DFT results

[detailed balance with unit sticking on rev-vdW-DF2] PF3 adsorbed on Si-terminated Mo3Si(110) (remark: this method missed its lab check on binding energies): log10 of the desorption rate constant in s⁻¹ (200 °C) = 2.2, log10 of the desorption rate constant in s⁻¹ (300 °C) = 4.6, log10 of the desorption rate constant in s⁻¹ (400 °C) = 6.3
[detailed balance with unit sticking on rev-vdW-DF2] SiCl₃CH₃ adsorbed on the Ni (111) facet (remark: this method missed its lab check on binding energies): log10 of the desorption rate constant in s⁻¹ (200 °C) = 11.4, log10 of the desorption rate constant in s⁻¹ (300 °C) = 12.1, log10 of the desorption rate constant in s⁻¹ (400 °C) = 12.6
[detailed balance with unit sticking on rev-vdW-DF2] Rh(cod)Cp adsorbed on Rh(111), cod: 1,5-cyclooctadiene (remark: this method missed its lab check on binding energies): log10 of the desorption rate constant in s⁻¹ (200 °C) = 1.6, log10 of the desorption rate constant in s⁻¹ (300 °C) = 4.4, log10 of the desorption rate constant in s⁻¹ (400 °C) = 6.3
[detailed balance with unit sticking on RPBE//rev-vdW-DF2] IrF₅ adsorbed on the Ir (111) facet (remark: the same calculation in rev-vdW-DF2 missed its lab check on binding energies): log10 of the desorption rate constant in s⁻¹ (200 °C) = -3.7, log10 of the desorption rate constant in s⁻¹ (300 °C) = 0.1, log10 of the desorption rate constant in s⁻¹ (400 °C) = 2.8
[detailed balance with unit sticking on RPBE//rev-vdW-DF2] SiCl2 adsorbed on Si-terminated NbSi2(10-12) (remark: the same calculation in rev-vdW-DF2 missed its lab check on binding energies): log10 of the desorption rate constant in s⁻¹ (200 °C) = 2.5, log10 of the desorption rate constant in s⁻¹ (300 °C) = 4.9, log10 of the desorption rate constant in s⁻¹ (400 °C) = 6.5
[detailed balance with unit sticking on RPBE//rev-vdW-DF2] atomic F adsorbed on Mo(111) (remark: the same calculation in rev-vdW-DF2 missed its lab check on binding energies): log10 of the desorption rate constant in s⁻¹ (200 °C) = -38.8, log10 of the desorption rate constant in s⁻¹ (300 °C) = -29.6, log10 of the desorption rate constant in s⁻¹ (400 °C) = -23.1
[detailed balance with unit sticking on RPBE//rev-vdW-DF2] SiO adsorbate on the Al/Ni-terminated NiAl(110) facet (remark: the same calculation in rev-vdW-DF2 missed its lab check on binding energies): log10 of the desorption rate constant in s⁻¹ (200 °C) = -0.6, log10 of the desorption rate constant in s⁻¹ (300 °C) = 2.3, log10 of the desorption rate constant in s⁻¹ (400 °C) = 4.3
[detailed balance with unit sticking on rev-vdW-DF2] SiI3CH2CHCH2 adsorbed on Ni/Si-terminated NiSi(111) (remark: this method missed its lab check on binding energies): log10 of the desorption rate constant in s⁻¹ (200 °C) = 0.3, log10 of the desorption rate constant in s⁻¹ (300 °C) = 3.7, log10 of the desorption rate constant in s⁻¹ (400 °C) = 6.1